diamond cubic Si [Fd-3m], C on Si's site next to interstitial F, charge 0, spin 1/2, about Cs symmetry, nucleus: Si with 4 Si at 2.35 to 2.41 Å, 4.17 Å from the atom with the most spin, mean of 2 alike / HSE06 hybrid DFT (remark: this charge is never the stable one; probably depends on the cell's size; the isotropic part lacks core polarization) / isotropic hyperfine constant a(²⁹Si) -27.1 MHz / ²⁹Si anisotropic hyperfine parameter b (with A∥ = a + 2b) -0.33 MHz